Calculated properties

intermetallic Ti₂Ru₃Ga (P-3m1), Ti_Ga⁰, 36 atoms/cell by r²SCAN => density of states within about 0.4 eV of the Fermi energy 0.474 states/eV per atom
hafnium silicide Hf₃Si (Pm-3n), Zr_Hf, 1-in-24 replacement by r²SCAN => lattice parameter a 5.375 angstrom, mean dopant-site bond length (CN = 14) 3.133 angstrom, relative change in volume per atom 0.152 %
(100) intermetallic PtPd₃ surface (I4/mmm), slab thickness = 5.8 Å by r2SCAN+SOC => calculated band gap 0.00 eV
Sc₆Si₂Te₃Se (P-1), Se_Te⁰ (site 1 of 2), 36-atom simulation cell, with respect to the elemental phases by r²SCAN => E_f -0.91 eV
intermetallic La₂NiGa₁₀ (I4/mmm) by GGA-PBEsol => cell volume per atom 18.5 A^3/atom
wolframite InTaO4 (P2/c), Zn substituting for In, 12.5% Zn by OFR2 => total spin magnetic moment of the cell 0.971 μ_B, highest spin moment of any atom 0.098 μ_B
palladium nickel antimonide PdNiSb (F-43m), (110)-oriented surface, slab thickness = 10.4 Å by r2SCAN+rVV10 => WF 4.79 eV
intermetallic CaMg₂Zn₉ (C2/m) by r2SCAN+D4 => cell volume per atom 16.3 A^3/atom
HfSnS₃Te (P3m1), Se_S (site 2 of 3), 1-in-12 replacement by r2SCAN+D3(BJ) => lattice parameter a 3.747 angstrom, lattice parameter c 12.49 angstrom, mean dopant-site bond length (CN = 3) 2.697 angstrom, relative change in volume per atom 1.040 %
barium strontium calcium selenide Ba₂SrCaSe₄ (P2/m) by HSE (remark: doubtful) => me* 0.41 m_e
yttrium palladium antimonide YPd₆Sb₄ (P-6m2) by HSE => density of states within about 0.4 eV of the Fermi energy 0.332 states/eV per atom
Ag₃AsS₄ (silver tetrathioarsenate) (Pmn2₁), Br_S (site 1 of 3), 1-in-16 replacement by GGA-PBEsol => ΔE_sub -0.14 eV
tungsten titanium oxide WTiO₄ (P2₁2₁2), (010)-oriented surface, slab thickness = 9.9 Å by HSEsol => ionisation energy 5.69 eV
La₈Sb₂SeS₅ (Fmmm) by N12 (remark: doubtful: it includes the strain energy of another functional's geometry) => heat of formation -1.78 eV/atom
barium molybdenum fluoride BaMoF₆ (R-3), Cr_Mo, 1-in-4 replacement by vdW-DF (remark: doubtful: it includes the strain energy of another functional's geometry) => ΔE_sub -1.18 eV
(100) CdGe₂O₅ surface (P-1), slab thickness = 9.7 Å by LDA => electron affinity 5.48 eV
ZrTiSe4 (P2/m), Bi substituting for Ti, 1 in 4 by LDA (remark: doubtful: it includes the strain energy of another functional's geometry) => ΔE_sub 3.26 eV
1T-tantalum disulphide, two-dimensional crystal, layer count 1 by rev-vdW-DF2 => density of states within about 0.2 eV of the Fermi energy 0.530 states/eV per atom
strontium palladium phosphide SrPdP (P2₁3) by HSE (remark: doubtful: it includes the strain energy of another functional's geometry) => heat of formation -1.10 eV/atom
SrCaZn2Sn2 (P3m1) by PET-OMAD-S (machine-learned potential) => cell volume per atom 24.2 A^3/atom
La2W2O9 (P-1), Ba substituting for W (5-fold site), 1 in 4 by r²SCAN => lattice parameter a 7.452 angstrom, lattice constant b 7.820 angstrom, lattice parameter c 7.174 angstrom, mean dopant-site bond length (CN = 5) 2.585 angstrom, relative change in volume per atom 10.10 %
Ca3PBrCl2 (P4/mmm) by HSE => Debye temperature from elastic constants 354.7 K
In₄P₃As, (11-20) surface slab, approximately 10 Å thick, {110} in cubic notation by PBEsol+D3(BJ) => ionisation energy 5.05 eV
intermetallic Ni₄PdGa₃ (P4/mmm) by r²SCAN => lattice parameter a 3.805 angstrom, lattice parameter c 6.693 angstrom, theoretical density 9.430 g cm⁻³, avg. NN distance rNN 2.499 angstrom, average distance from Ga to its 12 nearest neighbors 2.571 angstrom